Simulation summary

TaMn2 Laves phase (-1.6% (0001) biaxial strain) was studied in CHGNet 0.3.0 (machine-learned potential), where its lowest optical-branch frequency at the BZ center (negative for an imaginary mode) equals 30.47 cm⁻¹.
Within r2SCAN, a sheet of SnZnSe2 (remark: doubtful) is found to have a CBM depth below vacuum of 3.73 eV.
TiTaRu2 in P4/mmm, no. 123 was studied in PBEsol, where its calculated density equals 12.12 g/cc, its avg. NN distance rNN equals 2.658 Å, its unit cell dimension a equals 3.063 Å, its cell parameter along the c axis equals 6.295 Å and its mean bond length between the Ta site and its 14 nearest neighbours equals 2.877 Å.
Ta3Si5 in Pmmm was studied in PBEsol, where its volume per atom equals 15.2 Å³/atom.